Calculated properties

| formula | symmetry | case | method | result |
|---|---|---|---|---|
| RbTlAu2S2 | Amm2, #38 | - | r2SCAN+rVV10 | EFG tensor eigenvalue Vzz for Au -53.4 ×10²¹ V/m²; gold electric field gradient (EFG) asymmetry parameter 0.08; Au quadrupolar coupling magnitude 707 MHz; highest zero-field quadrupole resonance frequency of the Au nuclei 354 MHz |
| CsCl-type SmTl | - | - | r2SCAN | energy above the hull (EAH) 0.0 meV/atom; ΔEf with SOC -0.535 eV per atom |
| MgPtZn | Cmcm | - | r2SCAN | EFG tensor eigenvalue Vzz for Pt 11.5 ×10²¹ V/m²; platinum electric field gradient (EFG) asymmetry parameter 0.74 |
| Zr2InC MAX phase | P63/mmc | - | HSE06 + SOC | undoped thermopower at 900 K with ∇T along a 9 μV/K; intrinsic Scc(300 K) -12 μV/K |
| LaNiAuGa2 | P4/nmm, #129 | - | r2SCAN | EFG tensor eigenvalue Vzz for Au -4.64 ×10²¹ V/m²; gold electric field gradient (EFG) asymmetry parameter 0.00; Au quadrupolar coupling magnitude 61.3 MHz; highest zero-field quadrupole resonance frequency of the Au nuclei 30.7 MHz |
| Mg8Pt6Sb | R-3 | - | r2SCAN | EFG tensor eigenvalue Vzz for Pt 7.78 ×10²¹ V/m²; platinum electric field gradient (EFG) asymmetry parameter 0.36 |
| Zr4FeAl | P4/mcc | - | r2SCAN + SOC | magnetocrystalline anisotropy constant -0.59 MJ/m³ |
| La3CuSiSe7 | P63, #173 | Cr dopant on a Cu site (Cr_Cu) | DD-RSH-CAM | (+/2+) double donor level above the valence band 0.72 eV; (0/+) donor level above the valence band 1.91 eV |
| Ba3(BO3)As | P63/mmc, #194 | - | r2SCAN with HSE06 band edges | Fermi-level limit for hole doping measured upward from the top of the valence band -0.45 eV; n-type pinning energy below the conduction band minimum -0.16 eV |
| Ca2AuGa3 | Cm, #8 | - | r2SCAN | EFG tensor eigenvalue Vzz for Au 21.0 ×10²¹ V/m²; gold electric field gradient (EFG) asymmetry parameter 0.13; Au quadrupolar coupling magnitude 278 MHz; highest zero-field quadrupole resonance frequency of the Au nuclei 139 MHz |
| V4Cr3Co | Pmmm | - | r2SCAN + SOC | magnetocrystalline anisotropy constant 0.0068 MJ/m³; magnetocrystalline anisotropy (MCA) 0.0005 meV per magnetic atom |
| Cu6MnWSe8 | P-4m2, #115 | - | r2SCAN + SOC | m_orb(Mn) for M ∥ c 0.039 μB; μ_orb of Mn (spins ∥ [110]) 0.041 μB |
| LaFeIn2 | Cmcm, #63 | - | r2SCAN | Néel temperature TN 267 K; T_MFA 311 K; Curie-Weiss temperature θCW 181 K; magnon band width 88 meV; highest magnon speed 22 km/s; lowest magnon velocity 15 km/s |
| (VxMn1−x)2O5 (x = 0.875) | Pmmn, #59 | randomly substituted solid solution | HSE06 | calculated band-gap energy 2.75 eV |
| La5Ag4Au | P4/mmm, #123 | - | r2SCAN | EFG tensor eigenvalue Vzz for Au -3.13 ×10²¹ V/m²; gold electric field gradient (EFG) asymmetry parameter 0.00; Au quadrupolar coupling magnitude 41.3 MHz; highest zero-field quadrupole resonance frequency of the Au nuclei 20.7 MHz |
| Hf3Zr3CrBi2 | P-62m | - | r2SCAN + SOC | magnetocrystalline anisotropy constant 0.21 MJ/m³; magnetocrystalline anisotropy (MCA) 0.27 meV per magnetic atom |